{"compound": "Fe7Cu", "space_group": "Fm-3m", "method": "DFT (PBEsol)", "remark": "doubtful", "density of states within about 0.2 eV of the Fermi energy [states/eV per atom]": 1.103, "spin polarisation near the Fermi level [%]": 15.80, "VRH shear modulus G [GPa]": 123.2, "VRH Young's modulus [GPa]": 309.7, "single-crystal elastic constant C11 [GPa]": 298.9, "single-crystal elastic constant C12 [GPa]": 169.5}
{"compound": "V2MoAl", "space_group": "P4_2/mmc, No. 131", "method": "LAK", "density of states within about 0.2 eV of the Fermi energy [states/eV per atom]": 1.395}
{"compound": "Ti2ZrSe2Te4", "space_group": "P3m1, No. 156", "method": "DFT (LDA)", "density of states within about 0.2 eV of the Fermi energy [states/eV per atom]": 0.787}
{"compound": "Nb3Mo3SiGe", "space_group": "R3", "method": "DFT (PBEsol)", "density of states within about 0.2 eV of the Fermi energy [states/eV per atom]": 0.380, "VRH shear modulus G [GPa]": 120.6, "VRH Young's modulus [GPa]": 307.7, "single-crystal elastic constant C11 [GPa]": 385.0, "single-crystal elastic constant C12 [GPa]": 145.2, "single-crystal elastic constant C13 [GPa]": 155.8}
{"compound": "Nb5In3", "space_group": "Cmmm", "method": "HISS", "density of states within about 0.2 eV of the Fermi energy [states/eV per atom]": 0.428}
{"compound": "Hf4TaC5", "space_group": "I4/m", "method": "MS0", "density of states within about 0.2 eV of the Fermi energy [states/eV per atom]": 0.170}
{"compound": "ZrRu3N4", "space_group": "Cmmm, No. 65", "method": "DFT (LDA)", "density of states within about 0.2 eV of the Fermi energy [states/eV per atom]": 0.982}
{"compound": "Cd2Ge3", "space_group": "C2/m, No. 12", "method": "DFT (r2SCAN)", "density of states within about 0.2 eV of the Fermi energy [states/eV per atom]": 0.449}